Computed values

pristine TiN(100), reaction MoOF4 → MoOF3* + F* at a full inhibitor layer of bis(dimethylamino)dimethylsilane (bound by SiMe2(NMe2)2 → SiC4H12N* + C2H6N*; 1.1 per nm²), slab cell with a surface area of 1.78 nm²
functional: r2SCAN+rVV10
remark: not checked against measurements; its electronic state is in doubt
TS energy relative to separated reactants: -3.75 eV
transition-state energy relative to the adsorbed state: 1.24 eV
change in transition-state energy on inhibition, inhibited minus uninhibited, most favourable site on each surface: 0.30 eV
energy change of reaction from isolated reactants to adsorbed products: -4.84 eV

rhombohedral Al2O3 [R-3c], corundum crystal structure, unconfined compression parallel to [10-10], other σij = 0
functional: PBEsol
compressive Cauchy stress at a compressive strain of 12%: 62.3 GPa
compressive Cauchy stress at a compressive strain of 14%: 76.0 GPa
compressive Cauchy stress at a compressive strain of 16%: 90.9 GPa
compressive Cauchy stress at a compressive strain of 18%: 107.1 GPa

4H-SiC [P63mc], In on Si's site, 4H polytype, hexagonal (h) Si site, charge -1
functional: r2SCAN
smallest eigenvalue of the on-site force-constant matrix of In: 20.5 eV/Å²
on-site force constant of In along the intermediate principal axis: 21.1 eV/Å²
on-site force constant of In along the stiffest direction: 21.1 eV/Å²

unsupported 8-cation-layer (011) slab cleaved from ferroelectric o-Hf0.5Zr0.5O2 (Pca21), 1 H2O adsorbed per side and 1 H⁺ moved to the negative side from the positive side for every 37 Å², alternately stacked Hf and Zr planes, polar direction parallel to c
functional: r2SCAN+rVV10
remark: not checked against measurements
mean cation q_Bader (cation layer 7 from the +P face): 2.68 e
mean cation q_Bader (cation layer 8 from the +P face): 2.64 e